DFT results

compound  space group  system  method  remark  result
In1 Sb1 Sn1  P63mc  uniaxial strain ∥ [0001]: +2.4%  PBEsol  -  lowest zone-center optical phonon frequency (negative if imaginary) 46.70 cm^-1
Cs1 F5 K1 O1 Rb1 Ti1  Imm2  -  SCAN  doubtful: it includes the strain energy of another functional's geometry  formation energy -3.22 eV/atom
Cu1 Hf1 Li3 Zn1  R3m  -  LDA  -  N(E) within ~0.2 eV of EF 0.255 states/eV per atom
Nb1 Pt4  I4/m  -  r2SCAN  -  formation energy -0.56 eV/atom